| Compound | System | Method | Remark | Result |
|---|---|---|---|---|
| a-InGaZnO4 obtained at a quenching rate of 270 K ps⁻¹ | In atom (bonded to 5 O; 3.56 Å from the defect) at an O vacancy (charge +2; the missing O was bonded to 1 In, 1 Ga and 2 Zn; nearest metals In at 2.2 Å, Ga at 2.4 Å, Zn at 2.4 Å, Zn at 2.5 Å and In at 3.6 Å) | LAK on r2SCAN geometries | such values missed their lab check, which had only other elements; a learned potential made the glass | indium-115 quadrupolar coupling C_Q 185 MHz |
| amorphous In-Ga-Zn oxide (In:Ga:Zn = 10:1:1) | In atom (bonded to 6 O; to 4 O without the defect; 3.44 Å from the defect) at an O vacancy (charge +2; the missing O was bonded to 3 In; nearest metals In at 1.7 Å, In at 2.3 Å, In at 2.4 Å, In at 3.1 Å and In at 3.3 Å) | HSE06 on r2SCAN geometries | such values missed their lab check, which had only other elements; a learned potential made the glass; includes a lasting rearrangement of the glass | indium-115 quadrupolar coupling C_Q -280 MHz |
| amorphous oxide of In and Zn in the atomic ratio 5:1 | In atom (bonded to 6 O at 2.04 to 2.42 Å), quenched structure 1, no defects | LAK on r2SCAN geometries | such values missed their lab check, which had only other elements; a learned potential made the glass | indium-115 quadrupolar coupling C_Q 251 MHz |
| amorphous oxide of In and Ga in the atomic ratio 1:1 | In atom (bonded to 5 O; 3.73 Å from the defect) at an O vacancy (charge 0; the missing O was bonded to 2 In and 1 Ga; nearest metals In at 1.6 Å, In at 1.8 Å, Ga at 2.2 Å, Ga at 3.6 Å and Ga at 3.7 Å) | HSE06 on r2SCAN geometries | such values missed their lab check, which had only other elements; a learned potential made the glass | indium-115 quadrupolar coupling C_Q -370 MHz |
| amorphous oxide of In and Zn in the atomic ratio 2:1 | In atom (bonded to 5 O; 3.58 Å from the defect) at an O vacancy holding one H (charge -1; as H on metal; the missing O was bonded to 3 In; nearest metals In at 1.5 Å, In at 2.1 Å, In at 2.4 Å, Zn at 2.4 Å and In at 3.6 Å) | HSE06 on r2SCAN geometries | such values missed their lab check, which had only other elements; a learned potential made the glass; it may ionize in a larger cell; metals trap two of the electrons, and in HSE06 such forms are almost never as stable as charge +1; includes a lasting rearrangement of the glass | indium-115 quadrupolar coupling C_Q 336 MHz |
| amorphous In-Ga-Zn oxide (In:Ga:Zn = 4:1:1) | In atom (bonded to 5 O; 3.53 Å from the defect) at an O vacancy holding one H (charge +1; as H on metal; the missing O was bonded to 2 In and 1 Ga; nearest metals In at 2.0 Å, In at 2.2 Å, Ga at 2.9 Å, In at 3.3 Å and In at 3.9 Å) | LAK on r2SCAN geometries | such values missed their lab check, which had only other elements; a learned potential made the glass; includes a lasting rearrangement of the glass | indium-115 quadrupolar coupling C_Q 251 MHz |
| amorphous In-Ga-Zn-O (In:Ga:Zn = 3:1:2) | In atom (with a share of the trapped electrons; neighbours O at 2.00, 2.25 and 2.39 Å; nearest metal In at 2.85 Å; 1.54 Å from the defect) at an O vacancy (charge 0; the missing O was bonded to 2 In, 1 Ga and 1 Zn; nearest metals In at 1.5 Å, In at 1.7 Å, Ga at 2.3 Å, Zn at 2.9 Å and Ga at 3.4 Å) | HSE06 on r2SCAN geometries | such values missed their lab check, which had only other elements; a learned potential made the glass; includes a lasting rearrangement of the glass | indium-115 quadrupolar coupling C_Q -593 MHz; asymmetry parameter η of the electric field gradient tensor 0.51 |
| amorphous In-Ga-Zn-O (In:Ga:Zn = 2:2:1) | In atom (bonded to 6 O at 2.03 to 2.42 Å), quenched structure 5, no defects | DFT (r2SCAN) | such values missed their lab check, which had only other elements; a learned potential made the glass | indium-115 quadrupolar coupling C_Q -362 MHz; asymmetry parameter η of the electric field gradient tensor 0.81 |
| a-In2O3 | In atom (neighbours O at 2.09, 2.12, 2.14, 2.22, 2.33 and 2.34 Å; nearest metal In at 3.37 Å; 2.57 Å from the defect) at interstitial H (charge +1; as a hydroxyl; nearest metals In at 2.5 Å, In at 2.6 Å, In at 2.7 Å, In at 2.8 Å and In at 3.0 Å) | HSE06 on r2SCAN geometries | such values missed their lab check, which had only other elements; a learned potential made the glass | indium-115 quadrupolar coupling C_Q -219 MHz; asymmetry parameter η of the electric field gradient tensor 0.57 |
| amorphous In-Ga-Zn oxide (In:Ga:Zn = 2:1:1) | In atom (bonded to 5 O at 2.00 to 2.56 Å), defect-free, quenched sample 1 | LAK on r2SCAN geometries | such values missed their lab check, which had only other elements; a learned potential made the glass | indium-115 quadrupolar coupling C_Q -155 MHz |
| amorphous In-Ga-Zn-O (In:Ga:Zn = 1:1:4) | In atom (bonded to 5 O; to 6 O without the defect; 2.60 Å from the defect) at an O vacancy holding two H (charge +2; as one H on metal and a hydroxyl; the missing O was bonded to 1 In and 3 Zn; nearest metals Zn at 1.9 Å, Zn at 2.0 Å, Zn at 2.4 Å, In at 2.6 Å and Ga at 3.1 Å) | LAK on r2SCAN geometries | such values missed their lab check, which had only other elements; a learned potential made the glass | indium-115 quadrupolar coupling C_Q 90 MHz |
| amorphous In-Zn oxide (In:Zn = 1:1) | In atom (bonded to 5 O at 2.05 to 2.23 Å), defect-free, quenched sample 4 | r2SCAN with semicore states | such values missed their lab check, which had only other elements; a learned potential made the glass | indium-115 quadrupolar coupling C_Q 434 MHz |